Within r2SCAN with HSE06 band edges + a polaron self-interaction correction, an Er dopant on a Sn site in rutile SnO2 (remark: the host's gap may be too narrow; this method missed its lab check; 4f levels left out) is found to have a (0/-) defect level above the top of the valence band of 0.86 eV and a (0/-) defect level below the bottom of the conduction band of 1.99 eV.

Within DD-RSH-CAM, C in an interstitial position (C_i) in rhombohedral aluminium trifluoride (remark: a lower state may be missing; a charge may not be stable; the host's gap may be too wide; this method missed its lab check) is found to have a (2+/+) defect level above the top of the valence band of 7.49 eV, a (2+/+) defect level below the bottom of the conduction band of 8.03 eV, a (+/0) defect level above the top of the valence band of 7.66 eV and a (+/0) defect level below the bottom of the conduction band of 7.86 eV.